Simulation summary

rev-vdW-DF2 predicts that neutral antisite Se on the Te sublattice in WSeTe [P-6m2] (24-site supercell, all Δμ = 0 relative to the elemental phases) has a ΔE_f of -0.8 eV.
PW91 predicts that ordered TaAs₀.₅P₀.₅ [P-6m2] has an electronic density of states near the Fermi level (within about 0.4 eV) of 0.178 states/eV per atom.
PBEsol gives the (001) surface of rock-salt TiN [Fm-3m] (10.5 Å film) a work function φ of 3.0 eV. When TiN (Fm-3m) is measured, the work function is 4.7 eV.
r2SCAN gives a nanosheet of ordered InTe₀.₅S₀.₅ (remark: doubtful) an electron affinity χ of 3.7 eV.
LDA predicts that ordered Hf₀.₅Ti₀.₅Si [P2₁/m] has a formation enthalpy of -0.9 eV/atom.
PBEsol predicts that the (110) face of L10 NiPt [P4/mmm] (film 9.5 angstroms in thickness) has a mean nearest-neighbor separation of 2.564 Å, a separation of the film's two opposite outermost atomic planes of 7.547 Å and a shortest interatomic distance of 2.540 Å.
PBE gives SiO2 [C2] an a-axis length of 7.664 Å, a length of lattice vector b of 12.07 Å and a length of lattice vector c of 4.963 Å.
r2SCAN predicts that Bi4Se3SI4 [Pm] has an electron band mass of 0.36 mₑ.
B3LYP gives Cd2V2O7 [C2/m] a computed energy gap of 4.2 eV.
PBE gives substitutional Ge on the Ga site in ordered In₀.₂₅Ga₀.₂₅Al₀.₅N [Pm] (1/4 substitution) (remark: doubtful: it includes the strain energy of another functional's geometry) a substitution energy E_sub of 1.6 eV.
LDA predicts that the (0001) face of hcp Pb (film 5.8 angstroms in thickness) has a surface formation energy of 0.4 J m⁻². Measurements on Pb (Fm-3m) find a mean surface energy of 0.56 J/m² (generally measured just below melting point).
r2SCAN+rVV10 predicts that a neutral missing B atom in YNi₂B₂C [I4/mmm] (30-site supercell, all Δμ = 0 relative to the elemental phases) (remark: doubtful: it includes the strain energy of another functional's geometry) has a ΔE_f of 2.2 eV.
optB88-vdW gives the (110) face of CsSc₃Au₂Te₆ [C2/m] (film 4.0 angstroms in thickness) an electron affinity χ of 4.3 eV.
r2SCAN gives Si₆CN₇ [Pm] (long dopant–dopant distance) a computed widest gap in the density of states around E_F of 2.940 eV and a computed ε(lowest unoccupied) − ε(highest occupied) of 0.986 eV.
SevenNet-l3i5 (machine-learned potential) predicts that Co₂PtNi₃Si₆ [Pm] has a VRH shear modulus G of 38.67 GPa, an E_Hill of 108.5 GPa and a VRH Poisson's ratio of 0.402.
r2SCAN+D3(BJ) gives a nanosheet of ordered PtS₀.₅Se₁.₅ [P2/m] (layer number N = 1) a mean nearest-neighbor separation of 2.455 Å, a thickness excluding van der Waals radii of 2.822 Å, an a-axis length of 3.644 Å and a length of lattice vector b of 12.62 Å.